Computed values

PET-MAD-S 1.6 (machine-learned potential) predicts that trigonal In₂SiSTe₂ [P3m1, no. 156] has a cell volume per atom of 26.9 Å³ per atom.
r²SCAN gives tetragonal Pt₂CoMgB [P4/mmm, no. 123] (on the lattice of MgCoNi2B) a polycrystalline shear wave velocity of 3.055 km s⁻¹ and a θD from elastic constants of 458.3 K.
r²SCAN+D3(BJ) gives 1T-TaS₂ (-1% uniaxial strain along [11-20]) an average transverse strain of 0.210 %.
MACE-MPA-0 (machine-learned potential) gives tetragonal Ru₃MoNbV [P4mm, no. 99] an isotropic shear modulus μ (Hill approximation) of 79.51 GPa, a Young's modulus (Voigt–Reuss–Hill average) of 213.2 GPa, a C11 of 367.7 GPa, a C12 of 126.9 GPa, a C13 of 166.0 GPa and a C33 of 353.3 GPa.
HSE06 predicts that orthorhombic Au₂V [Cmcm, no. 63] (-1% biaxial strain in the (001) plane) has a calculated band gap of 0.00 eV.
r²SCAN gives tetragonal PdPtHf₄ [P4/mmm, no. 123] (+1.5% biaxial strain in the (001) plane, other dimensions held) (remark: doubtful) a strain energy per atom of 9.320 meV per atom.
r²SCAN predicts that CaY2Au2AgIn3 [Ima2] has a cell volume per atom of 23.1 Å³ per atom.
r²SCAN+D3(BJ) gives monoclinic Lu₂Br₅ [P2₁/m, no. 11] (+3% uniaxial strain along [010], other dimensions held) an average nearest-neighbour interatomic distance of 2.824 Å, a shortest Lu nearest-neighbour distance of 2.773 Å and a distance from Lu to its farthest first-shell neighbor of 3.075 Å.
rev-vdW-DF2 predicts that trigonal V₃TiS₂Se₄Te₂ [P3m1, no. 156] has a net magnetic moment μ of 0.18 μB per atom.
LAK gives orthorhombic Rh₅Mn [Cmmm, no. 65] (remark: doubtful) a calculated band gap of 0.00 eV.
PBEsol gives Ga2AlAsSe3 [Cm] an electron effective mass of 0.10 m0.
HSE06+D3 predicts that Hf2Sn2S5Se3 [Pm] has a theoretical density of 5.592 g/cc, an average nearest-neighbour interatomic distance of 2.570 Å, an a-axis length of 6.449 Å, a cell parameter along the b axis of 3.676 Å, a c-axis lattice parameter of 12.43 Å and a β (conventional cell) of 92.10 deg.
PBEsol predicts that Al6PAs5 [R3] (on the lattice of Ga6PAs5) has a lowest photon energy hν with α ≥ 10 μm⁻¹ of 2.818 eV, a reflectance at 589 nm of 32.63 %, an index of refraction at 589 nm of 3.664, an imaginary refractive index (589 nm) of 0.008, an index of refraction at 193 nm of 1.171 and an imaginary refractive index (193 nm) of 2.603.
rev-vdW-DF2 gives monoclinic PtTi₄S₁₀ [C2/m, no. 12] (on the lattice of Sn4PtS10) a directional harmonic mean hole mass ⟨1/mh*⟩⁻¹ of 1.135 m0.
WC gives monoclinic CuGe₂Bi₃ [Cc, no. 9] (at 1 GPa) a N(E) within ~0.4 eV of EF of 0.226 states/eV per atom.
LDA predicts that orthorhombic RuAs₄ [C222₁, no. 20] (remark: doubtful: the gap is so narrow that the bands may be inverted) has a directional harmonic mean hole mass ⟨1/mh*⟩⁻¹ of 0.442 m0.
PBEsol+DMFT predicts that Rh6FeCuGa8 [I4/mmm] has a largest paramagnetic-state d-shell local moment at long times of 1.224 Bohr magnetons, a max. d-shell μ_inst of 1.968 Bohr magnetons and a quasiparticle mass renormalization of 1.940.
PBEsol predicts that tetragonal Hg₂ZrSb [I-4m2, no. 119] has a θD from elastic constants of 207.0 K.
BLYP predicts that tetragonal SnPb₃Se₂Te₂ [P4/mmm, no. 123] (+1.5% uniaxial strain along [110]) has a cell volume per atom of 35.6 Å³ per atom.
LAK gives rhombohedral Mo₂Al₂WC₅ [R3m, no. 160] a N(E) within ~0.2 eV of EF of 0.344 states/eV per atom.
HSE06 predicts that monoclinic SnBa₂O₂S₂ [P2₁/m, no. 11] has a calculated minimum vertical band gap of 3.523 eV and a median optical excitation energy of 7.867 eV.
PBEsol gives tetragonal CoPt₄CrP [P4/mmm, no. 123] (remark: doubtful) a formation enthalpy of -0.25 eV/atom.
Stillinger-Weber (force field) predicts that trigonal Zn₄Cd₂S₅Te [P3, no. 143] (-1.5% biaxial strain in the (0001) plane) has a cell volume per atom of 22.4 Å³ per atom.
PBEsol predicts that MoMnFeZn [F-43m] (-1.5% biaxial strain in the (001) plane) has a calculated band gap of 0.00 eV.
DSH gives RbTlCu4Cl4I2 [Pm] a calculated minimum vertical band gap of 5.113 eV.
PBEsol predicts that tetragonal PdEuGe₃ [I4mm, no. 107] has a formation enthalpy of -0.66 eV/atom.
GW (G0W0@HSE06) gives orthorhombic SnCaBaO₄ [Cmc2₁, no. 36] a calculated minimum vertical band gap of 5.221 eV.
PET-OMat-S (machine-learned potential) gives tetragonal GaFeCr₂N [P4/mmm, no. 123] a formation enthalpy of -0.27 eV/atom.
HSE06 predicts that trigonal Al₃In₃P₂As₄ [P3m1, no. 156] (-0.75% biaxial strain in the (0001) plane) has an a-axis length of 4.078 Å, a c-axis lattice parameter of 20.31 Å, a theoretical density of 4.467 g/cc, an average nearest-neighbour interatomic distance of 2.476 Å, a shortest In nearest-neighbour distance of 2.557 Å and a distance from In to its farthest first-shell neighbor of 2.634 Å.
SCAN0 predicts that Sc6WO12 [R-3] (+1% uniaxial strain along [1-100]) has a calculated minimum vertical band gap of 5.854 eV.
LDA predicts that monoclinic PbGeBr₄ [C2/m, no. 12] has an electron effective mass of 0.32 m0.
PBEsol+SOC predicts that orthorhombic Mo₄TaCo [Cmmm, no. 65] has a net magnetic moment μ of 0.32 μB per atom.